Calculations on Ca5LaIn4 (P4/mmm) with r²SCAN yield a formation enthalpy of -0.4 eV atom⁻¹. With HSE06, we obtain for BiSnSe (bismuth tin selenide) (P3m1) a calculated band gap of 0.2 eV. With r²SCAN, we obtain for La4PdS7 (lanthanum palladium sulfide) (C2/m) a second-order elastic constant C44 of 38.9 GPa, a second-order elastic constant C55 of 22.9 GPa, a second-order elastic constant C66 of 20.7 GPa, a second-order elastic constant C15 of 21.8 GPa, a second-order elastic constant C25 of -5.9 GPa and a second-order elastic constant C35 of -7.2 GPa. Calculations on Ag2InS4Sb (Pmn21) with HSE06 yield a calculated band gap of 2.0 eV.